First-principles data

Sc2GeMoO8 in I-4, tetragonal was studied in mTASK (remark: doubtful), where its hole mass (harmonic mean over directions) equals 3.050 m_e.

Within r²SCAN, InAl3GaPAs4 in Cm, monoclinic is found to have a hole mass (harmonic mean over directions) of 0.252 m_e, a highest zone-centre vibration of the computed cell of 416.8 cm⁻¹ and an energy of mixing from InAl4PAs4 and InGa4PAs4 in the Cm structure of -0.358 meV/atom.

Ga3AlBP5 in Imm2, orthorhombic was studied in TASK, where its hole mass (harmonic mean over directions) equals 0.277 m_e.

Within r²SCAN+rVV10, Li2ReBr4Cl2 in P-1, triclinic (remark: not the ground state; doubtful) is found to have a hole mass (harmonic mean over directions) of 1.814 m_e.

Within AM05, CuInSO in C2/m (remark: doubtful) is found to have a hole mass (harmonic mean over directions) of 0.938 m_e.

Ga3BP4 in R3m was studied in PBEsol, where its hole mass (harmonic mean over directions) equals 0.230 m_e, its shear modulus (Hill average) equals 59.96 GPa, its Young's modulus (Hill average) equals 148.8 GPa, its elastic constant C11 equals 173.6 GPa and its elastic constant C12 equals 54.77 GPa.

TiSi2C3 in P63mc was studied in GLLB-SC, where its hole mass (harmonic mean over directions) equals 0.619 m_e.

CdZn3SeTe3 in Pmm2 was studied in PBEsol, where its hole mass (harmonic mean over directions) equals 0.178 m_e, its shear modulus (Hill average) equals 21.68 GPa, its Young's modulus (Hill average) equals 56.93 GPa, its Poisson's ratio (Hill average) equals 0.313 and its longitudinal speed of sound in a polycrystal equals 3.728 km/s.

Within MS0, Ba2PbSrO4 in Cmmm is found to have a hole mass (harmonic mean over directions) of 0.836 m_e.

Within PBEsol, Ca4SeTe3 in Cmmm, orthorhombic is found to have a hole mass (harmonic mean over directions) of 0.329 m_e, a shear modulus (Hill average) of 27.19 GPa, a Young's modulus (Hill average) of 67.33 GPa, a Poisson's ratio (Hill average) of 0.238 and a longitudinal speed of sound in a polycrystal of 4.269 km/s.

CsRbCu2BrCl3 in Cm, monoclinic was studied in r²SCAN (remark: doubtful), where its hole mass (harmonic mean over directions) equals 4.293 m_e.

Within r²SCAN, B4NP3 in P3m1, trigonal is found to have a hole mass (harmonic mean over directions) of 0.341 m_e.

Within r²SCAN, InGa4Al3Sb8 in R3m, rhombohedral is found to have a hole mass (harmonic mean over directions) of 0.137 m_e.

Within r²SCAN+D4, CuAlSeS in Pm, monoclinic (remark: doubtful) is found to have a hole mass (harmonic mean over directions) of 0.949 m_e.

Zn3Se2O in Cmc21, orthorhombic was studied in PBEsol, where its hole mass (harmonic mean over directions) equals 0.809 m_e, its shear modulus (Hill average) equals 31.66 GPa, its Young's modulus (Hill average) equals 84.35 GPa, its highest zone-centre vibration of the computed cell equals 444.8 cm⁻¹, its energy of mixing from ZnO and ZnSe in the P63mc structure equals 55.75 meV/atom and its Poisson's ratio (Hill average) equals 0.332.

Lu2MoO6 in I-42m, tetragonal was studied in rev-vdW-DF2+U (remark: doubtful), where its hole mass (harmonic mean over directions) equals 2.025 m_e.

Within PBEsol, KYIn2I2Cl4 in P1 is found to have a hole mass (harmonic mean over directions) of 0.971 m_e, a shear modulus (Hill average) of 3.68 GPa, a Young's modulus (Hill average) of 9.71 GPa, a highest zone-centre vibration of the computed cell of 251.4 cm⁻¹, a Poisson's ratio (Hill average) of 0.318 and a longitudinal speed of sound in a polycrystal of 1.978 km/s.

Within LDA, Al3P2N in I-4m2, tetragonal (remark: doubtful) is found to have a hole mass (harmonic mean over directions) of 0.376 m_e.

Within LDA, LuZn2SbSO5 in P1 is found to have a hole mass (harmonic mean over directions) of 0.981 m_e.

KAcSnPbSe4 in I-4m2 was studied in TASK, where its hole mass (harmonic mean over directions) equals 0.145 m_e.

Te4AsP3I4 in P3m1, trigonal was studied in r²SCAN+D3(BJ), where its hole mass (harmonic mean over directions) equals 0.454 m_e, its highest zone-centre vibration of the computed cell equals 296.7 cm⁻¹ and its energy of mixing from TeAsI and TePI in the P3m1 structure equals 0.085 meV/atom.

GaAl2BN4 in R3m, rhombohedral was studied in optB86b-vdW, where its hole mass (harmonic mean over directions) equals 0.644 m_e.

In4AlN5 in Imm2, orthorhombic was studied in r²SCAN (remark: doubtful), where its hole mass (harmonic mean over directions) equals 0.828 m_e.

Within PBEsol, InSbV2O8 in P2 (remark: doubtful) is found to have a hole mass (harmonic mean over directions) of 1.552 m_e.